Simulation summary

| Compound | System | Method | Remark | n_s(defect) − n_s(no defect) within the same atom's sphere |
|---|---|---|---|---|
| a-InGaZnO₄ | In atom (with a share of the trapped electrons; neighbours O at 2.10, 2.16, 2.25 and 2.26 Å; nearest metal Ga at 2.63 Å; 1.86 Å from the defect) at an O vacancy (charge 0; the missing O was bonded to 2 In and 1 Ga; nearest metals Ga at 1.7 Å, In at 1.9 Å, In at 2.7 Å, In at 3.5 Å and In at 3.6 Å) | r2SCAN meta-GGA | a learned potential made the glass | 0.11 |